| Formula | Symmetry | System | Theory | Result |
|---|---|---|---|---|
| HfSiO4 | I4_1/amd | gap: G0W0 | the Bethe-Salpeter equation (on r²SCAN's bands) | binding energy of the lowest singlet exciton by the Bethe-Salpeter equation 1.186 eV; separation of the lowest singlet from the first that isn't dark 0.000 meV; height of the lowest singlet exciton above the lowest triplet 127.2 meV |
| PbLaAgCl6 | P3 | - | r²SCAN, of the electrons alone | birefringence 0.014; refractive index 2.093 |
| yellow TlI | - | - | DFT-r2SCAN | net magnetic moment 0.00 μB/atom |
| Cs3TaSe4 | Pnma | - | r²SCAN+rVV10 with independent particles and HSE06's gap, where absorption reaches 1 per μm | photon energy at which absorption reaches 1 per μm 3.42 eV |
| Tl8B2Se6BrCl | Cm | - | DFT-r2SCAN | density 6.83 g/cm³; energy above competing phases 30 meV/atom; cohesive energy 3.12 eV/atom |
| CsKTeO3 | P-3m1 | - | DFT-HSE06 | calculated least direct gap 4.82 eV |
| Rb2HgO2 | I4/mmm | - | DFT-HSE06 | calculated least direct gap 3.64 eV; density 5.37 g/cm³; energy above competing phases -230 meV/atom |
| Li2SnBi | Fm-3m | - | r²SCAN+rVV10 | volume 21.6 Å³/atom |
| Zr2PCl2 | R-3m | - | r²SCAN+rVV10 | density 4.56 g/cm³; energy above competing phases 70 meV/atom; cohesive energy 5.41 eV/atom; states at Fermi level 0.48 per eV per atom |
| CaBeAsI | P-3m1 | - | G0W0 from r²SCAN (with r²SCAN's spin-orbit coupling added) | calculated least direct gap by G0W0 with spin-orbit coupling 3.02 eV; calculated excess of the least direct gap over the band gap by G0W0 with spin-orbit coupling 0.76 eV |
| SrGa2As2 | P6_3/mmc | - | DFT-r2SCAN | highest vibration at Γ, without the longitudinal shift 275 cm⁻¹ |
| LaP | P6_3/mmc | - | DFT-r2SCAN | calculated band gap 0.21 eV |
| Li6Zr4S11 | C2/m | - | r²SCAN, of the electrons alone, at long wavelengths | refractive index 2.683; birefringence 0.515 |
| SrSnO3 | Imma | - | a calculation of effective masses (r²SCAN on HSE06's structure, without spin-orbit coupling) | hole mass in the lightest direction 1.39 mₑ; hole mass in the heaviest direction 2.90 mₑ; holes' distance to the next band at their edge 0.54 eV; electrons' least distance to the next band, among the states near their edge 3.74 eV; holes' least distance to the next band, among the states near their edge 0.15 eV; distance from the electrons' edge to the other spin's 0.00 eV |
| Ga2SiF6 | P-3m1 | - | the Bethe-Salpeter equation (on r²SCAN's bands) | binding energy of the lowest singlet exciton by the Bethe-Salpeter equation 1.006 eV; height of the first bright exciton above the lowest singlet 0.000 meV; separation of the lowest singlet from the first that isn't dark 0.000 meV; total oscillator strength of the first bright exciton 16.27 per nm³; best-polarised oscillator strength of the first bright exciton 24.4 per nm³; height of the lowest singlet exciton above the lowest triplet 1801.9 meV |
| Sb2Te | C2/c | - | r²SCAN with spin-orbit coupling | band gap by r2SCAN with spin-orbit coupling 0.00 eV; topological band gap by r2SCAN 0.00 eV |